aqueous-phase first transition state for Sn-O bond cleavage of Sn(OH)3-OSn(OH)3, a SnO2 cluster model, by HF2⁻ in the presence of NH4⁺, 3 further explicit waters, etchant at 1 mol/L, its parts already together, a path on which the metal first binds the new group; at this point: Sn-F forms and H transfer by ωB97M-V/SMD//B3LYP-D4 => Wiberg index of the developing Sn···F bond 0.14